DFT (PBE) run on B2 RuAl, neutral point defect C_i, supercell size: 32 atoms finished: near-Fermi-level density of states (DOS, window half-width ≈ 0.4 eV) = 0.600 states/eV per atom
DFT (PBEsol) run on KNi2In9 in P6/mmm, No. 191, neutral point defect Va_In (next to 8 In and 2 Ni), supercell size: 24 atoms finished: near-Fermi-level density of states (DOS, window half-width ≈ 0.4 eV) = 0.353 states/eV per atom
DFT (r2SCAN) run on Ta2Nb2CN3 in P3m1, No. 156 finished: near-Fermi-level density of states (DOS, window half-width ≈ 0.4 eV) = 0.318 states/eV per atom
DFT (r2SCAN) run on VRu2Fe in Fm-3m, No. 225 finished: near-Fermi-level density of states (DOS, window half-width ≈ 0.4 eV) = 0.524 states/eV per atom, spin polarisation in the vicinity of the Fermi level = -18.72 %, largest atomic spin magnetic moment = 3.301 μB
DFT-LDA run on Cu3Sn in P6_3/mmc, No. 194, point defect Sb_Sn, 1 of 6 replaced finished: near-Fermi-level density of states (DOS, window half-width ≈ 0.4 eV) = 0.259 states/eV per atom
revPBE run on CoAgAl2 in P4/mmm, No. 123, neutral point defect Al_Co, 32-atom supercell, -2.4% in-plane biaxial strain, (001)-oriented in the ordered crystal's frame finished: near-Fermi-level density of states (DOS, window half-width ≈ 0.4 eV) = 0.379 states/eV per atom, spin polarisation in the vicinity of the Fermi level = 0.76 %, largest atomic spin magnetic moment = 0.333 μB
PW91 run on GaAl5As6 in C2/m finished: near-Fermi-level density of states (DOS, window half-width ≈ 0.4 eV) = 0.277 states/eV per atom
r2SCAN+rVV10 run on Ga6AsP2Sb3 in P31m, No. 157 finished: near-Fermi-level density of states (DOS, window half-width ≈ 0.4 eV) = 0.040 states/eV per atom
DFT (PBE) run on Zr3WMo2N6 in R3, No. 146 finished: near-Fermi-level density of states (DOS, window half-width ≈ 0.4 eV) = 0.259 states/eV per atom
DFT (r2SCAN) run on HfZr2N3 in P-6m2, No. 187, point defect W_Hf, 25% W doping finished: near-Fermi-level density of states (DOS, window half-width ≈ 0.4 eV) = 0.284 states/eV per atom
rVV10 run on TiNbSi4 in Amm2, No. 38, point defect Ge_Si (site 4 of 4), 25% Ge doping finished: near-Fermi-level density of states (DOS, window half-width ≈ 0.4 eV) = 0.423 states/eV per atom
BLYP run on CoWP in Pnma, No. 62 finished: near-Fermi-level density of states (DOS, window half-width ≈ 0.4 eV) = 0.609 states/eV per atom
DFT (PBEsol) run on L12 Pd3Fe, neutral point defect Va_Fe, supercell size: 32 atoms finished: near-Fermi-level density of states (DOS, window half-width ≈ 0.4 eV) = 0.940 states/eV per atom, spin polarisation in the vicinity of the Fermi level = -34.63 %, net spin magnetic moment per cell = 30.14 μB, largest atomic spin magnetic moment = 3.309 μB
DFT (PBE) run on FeNiSi4 in R-3m, No. 166 finished: near-Fermi-level density of states (DOS, window half-width ≈ 0.4 eV) = 0.420 states/eV per atom
rSCAN run on D023 ZrAl3, point defect Zn_Al (site 2 of 3), 3.33% Zn doping finished: near-Fermi-level density of states (DOS, window half-width ≈ 0.4 eV) = 0.258 states/eV per atom
DFT (r2SCAN) run on ZrN in P6_3/mmc, No. 194, neutral point defect N_i, supercell size: 36 atoms finished: near-Fermi-level density of states (DOS, window half-width ≈ 0.4 eV) = 0.239 states/eV per atom
vdW-DF-cx run on Nb2CS2, N substituting for C in a sheet, 25% N finished: near-Fermi-level density of states (DOS, window half-width ≈ 0.4 eV) = 0.261 states/eV per atom
DFT (PBE) run on TiW7 in P2/m, No. 10, point defect Zr_Ti, 1 of 4 replaced finished: near-Fermi-level density of states (DOS, window half-width ≈ 0.4 eV) = 0.503 states/eV per atom
LAK run on CSi5 in P-6m2, No. 187 finished: near-Fermi-level density of states (DOS, window half-width ≈ 0.4 eV) = 0.066 states/eV per atom
DFT-LDA run on SnWO5 in Pmma, H substituting for O (site 1 of 5), 10% H finished: near-Fermi-level density of states (DOS, window half-width ≈ 0.4 eV) = 0.166 states/eV per atom
GFN1-xTB (tight binding) run on ZrMoS4 in P-6m2, As substituting for S (next to 3 Zr), 1 in 16 (remark: doubtful: it relaxed to a cell whose proportions differ from the given one's by over 8%) finished: near-Fermi-level density of states (DOS, window half-width ≈ 0.4 eV) = 0.351 states/eV per atom
DFT (r2SCAN) run on Ti4Nb3Al9 in P4/mmm finished: near-Fermi-level density of states (DOS, window half-width ≈ 0.4 eV) = 0.581 states/eV per atom
DFT (PBEsol) run on VMo3N4 in P63/mmc finished: near-Fermi-level density of states (DOS, window half-width ≈ 0.4 eV) = 0.482 states/eV per atom
DFT (PBEsol) run on Nb2GaC MAX phase in P6_3/mmc, No. 194 finished: near-Fermi-level density of states (DOS, window half-width ≈ 0.4 eV) = 0.417 states/eV per atom
DFT (PBEsol) run on rock-salt ScAs in Fm-3m finished: near-Fermi-level density of states (DOS, window half-width ≈ 0.4 eV) = 0.153 states/eV per atom
DFT (r2SCAN) run on Hf3Nb5N8 in Pmm2, No. 25 finished: near-Fermi-level density of states (DOS, window half-width ≈ 0.4 eV) = 0.291 states/eV per atom
WC run on fluorite-type CoSi2, point defect Zn_Co, 1 of 8 replaced finished: near-Fermi-level density of states (DOS, window half-width ≈ 0.4 eV) = 0.253 states/eV per atom
DFT (PBEsol) run on Si6C5Ge in Pmm2, No. 25 finished: near-Fermi-level density of states (DOS, window half-width ≈ 0.4 eV) = 0.084 states/eV per atom
DFT-LDA run on Cd2SnSSe2 in P3m1, No. 156, point defect Ga_Cd (next to 6 Se), 25% Ga doping finished: near-Fermi-level density of states (DOS, window half-width ≈ 0.4 eV) = 0.204 states/eV per atom
DFT (r2SCAN) run on CsCl-type ZrRu finished: near-Fermi-level density of states (DOS, window half-width ≈ 0.4 eV) = 0.302 states/eV per atom
AM05 run on CrH2 in Fm-3m, No. 225, point defect Hf_Cr, 1 of 8 replaced (remark: not the ground state) finished: near-Fermi-level density of states (DOS, window half-width ≈ 0.4 eV) = 0.592 states/eV per atom, spin polarisation in the vicinity of the Fermi level = 14.18 %, largest atomic spin magnetic moment = 1.295 μB
GFN1-xTB (tight binding) run on GeSi4C in Cm, No. 8 finished: near-Fermi-level density of states (DOS, window half-width ≈ 0.4 eV) = 0.095 states/eV per atom